Simulation summary

r2SCAN+rVV10 run on Cu2GaAlSe2S2 (C2) finished: volume = 19.8 A^3/atom
r2SCAN run on Co3S4 (Fd-3m), interstitial H finished: binding energy of an extra hydrogen atom to the host lattice = -0.56 eV, relaxation volume of one H interstitial = -1.1 Å3, change in total magnetic moment of the cell on adding one H atom = 1 μB
HSE06, as a correction to r2SCAN run on orthorhombic MgInBr3(001) (Pnma, No. 62) finished: depth of the HSE06 conduction band minimum below the vacuum level = 3.43 eV, HSE06 E_vac − E_VBM at the most stable surface = 6.08 eV
r2SCAN+rVV10 run on rhombohedral CdAlAsS(01-18) (R3m, No. 160) finished: surface formation energy = 0.82 J/m^2